DFT results

Ge5Si4Sn in No. 8, +1.5% uniaxial strain parallel to [010]; GFN1-xTB (tight binding); energy relative to the unstrained cell: 1.504 meV/atom; uniaxial stress, positive in tension: 1.350 GPa
AlGa2N4Y in No. 6, -1.6% uniaxial strain parallel to [100]; PET-OMat-S (machine-learned potential); energy relative to the unstrained cell: 1.869 meV/atom; uniaxial stress, positive in tension: -2.835 GPa
In2N4ScY in No. 8, shear strain of +4.5% between the [001] and [010] directions; DFT (PBEsol); energy relative to the unstrained cell: 8.463 meV/atom; shear stress: 4.766 GPa
O4SiSn in No. 5, +0.75% uniaxial strain parallel to [010]; DFT (PBEsol); energy relative to the unstrained cell: 0.057 meV/atom; uniaxial stress, positive in tension: 0.197 GPa
BiGeS4Sb, nanosheet, uniaxial strain εyy = +2%, y in-plane and ⊥ shortest lattice vector; rev-vdW-DF2; energy relative to the unstrained cell: 1.758 meV/atom; uniaxial stress, positive in tension: 1.521 N/m
vacancy-ordered double perovskite Cs2I6Pt, +2.4% isotropic strain within the (111) plane; DFT-LDA; energy relative to the unstrained cell: 4.104 meV/atom; mean in-plane stress, positive in tension: 0.693 GPa
CoFe2Pd in No. 65, +1% isotropic strain within the (010) plane; DFT (PBEsol) (remark: doubtful); energy relative to the unstrained cell: 0.657 meV/atom
LiNaO6Ta2 in No. 155, +4.5% uniaxial strain parallel to [1-100]; PET-OMat-S (machine-learned potential); energy relative to the unstrained cell: 14.77 meV/atom; uniaxial stress, positive in tension: 8.827 GPa